compound, symmetry, theory, density [g/cm3]
Cs6MnFeO6, P21, r2SCAN+U, 5.04